Within DSH, O₄WZn (P2/c) (at 5 GPa) is found to have a calculated bandgap energy of 5.26 eV.
Within r2SCAN+D3(BJ), Br₃CF (Pnma) (at 1.5 GPa) (remark: doubtful) is found to have a conduction-band effective mass of 2.98 m_e.